{"compound": "amorphous phase of InGaZnO₄ (3 K/ps quench)", "system": "O atom (bonded to 2 In and 2 Zn; 3.62 Å from the defect) at an O vacancy (charge 0; the missing O was bonded to 3 In; nearest metals In at 1.7 Å, In at 2.1 Å, In at 2.4 Å, Ga at 2.9 Å and Ga at 3.5 Å)", "method": "LAK on r2SCAN geometries", "remark": "such values missed their lab check; a learned potential made the glass; the sign means little, as η is near 1", "nuclear quadrupole coupling constant C_Q of ¹⁷O [MHz]": 2.51}